Simulation summary

When a sheet of Nb2Se3Te (+2% biaxial strain in its plane) is calculated with PW91, the density of states within about 0.2 eV of the Fermi level is 0.858 states/eV per atom.
When anti-Ruddlesden-Popper Ba4Sb2O (space group I4/mmm) is calculated with HSE06@PBE, the calculated smallest direct gap is 1.142 eV.
When Co3NiSi8 (space group Cmmm) is calculated with TPSS, the density of states within about 0.4 eV of the Fermi level is 0.276 states/eV per atom.
We ran r2SCAN+D3(BJ) on In6 S1 Se5 (space group Cm) and found that its calculated smallest direct gap is 0.887 eV.
We ran LDA on a sheet of MoS3 (+0.5% biaxial strain in its plane) and found that its ionization energy is 6.27 eV.
When Co1 Ni1 Ru1 (space group Imm2) is calculated with PET-OMat-S (machine-learned potential), the shear modulus (Hill average) is 119.7 GPa, the Young's modulus (Hill average) is 300.3 GPa, the Poisson's ratio (Hill average) is 0.254, the longitudinal speed of sound in a polycrystal is 5.904 km/s, the transverse speed of sound in a polycrystal is 3.389 km/s and the elastic Debye temperature is 494.9 K.
When Si2 Ta1 V1 (space group Cmmm) is calculated with PET-MAD-S 1.6 (machine-learned potential), the lowest optical phonon at the zone centre (negative if imaginary) is -75.12 cm⁻¹.
When high-temperature clinoenstatite (MgSiO3) (space group C2/c) is calculated with GGA-PBE, the electron effective mass is 0.43 electron masses.
When NaAuBr3 (space group C2/m) (+1.12% shear strain between [001] and [010]) is calculated with PET-MAD-S 1.6 (machine-learned potential), the energy relative to the unstrained cell is 0.082 meV/atom and the shear stress is 0.067 GPa.
When MgS (space group P63mc) is calculated with HSE06@PBE, the calculated smallest direct gap is 4.497 eV.
We ran GGA-PBE on Ge-III (-0.75% axial strain in the [110] direction) and found that its energy relative to the unstrained cell is 0.371 meV/atom and its uniaxial stress, positive in tension is -0.706 GPa.
We ran revPBE on ordered Sr0.5Ca0.5TiO3 (space group P4/mmm) (remark: doubtful) and found that its hole mass (harmonic mean over directions) is 1.173 m_e.
When a free-standing 2D crystal of Bi1 O4 S4 Sc1 Ta2 is calculated with HSE, the calculated smallest direct gap is 2.763 eV.
We ran rVV10 on hexagonal diamond Sn (space group P63/mmc) (remark: doubtful) and found that its density of states within about 0.2 eV of the Fermi level is 0.084 states/eV per atom.
When Ni1 P4 Pb3 (space group I-42m) ((100) biaxial strain, ε = +1%) is calculated with MACE-MPA-0 (machine-learned potential), the energy relative to the unstrained cell is 0.293 meV/atom and the mean in-plane stress, positive in tension is 0.179 GPa.
When hexagonal BN is calculated with LDA (remark: doubtful), the hole mass (harmonic mean over directions) is 0.939 m_e.
We ran GGA-PBE on body-centered cubic Ru and found that its density of states within about 0.2 eV of the Fermi level is 1.881 states/eV per atom and its mean Fermi velocity is 3.802 10⁵ m/s.
When Cr2 I1 P1 (space group Pmn21) (-1% axial strain in the [001] direction) is calculated with LDA, the magnetic moment is 0.00 μB per atom.
We ran GFN1-xTB (tight binding) on ordered Sn0.375Si0.125Ge0.5 (space group P3m1) ((0001) biaxial strain, ε = +1%) and found that its volume is 27.3 Å³ per atom.
When Ge4 W1 Zr1 (space group P2) ((001) biaxial strain, ε = +1%) is calculated with optB88-vdW, the calculated band gap is 0.00 eV.
When a sheet of PbBi2Se4 (+3% uniaxial strain in its plane, at right angles to a shortest lattice vector) is calculated with r²SCAN, the electron affinity is 5.16 eV.
We ran GFN1-xTB (tight binding) on C3 Si1 (space group P-4m2) ((001) biaxial strain, ε = +1.5%) and found that its energy relative to the unstrained cell is 6.026 meV/atom and its mean in-plane stress, positive in tension is 7.652 GPa.
When Fe1 Ni3 Pd3 Pt1 (space group P-4m2) (+0.75% [001]/[100] shear strain) is calculated with GGA-PBE, the calculated band gap is 0.00 eV.
We ran PBE0 on S1 Se2 Zn3 (space group I-4m2) and found that its calculated band gap is 3.41 eV.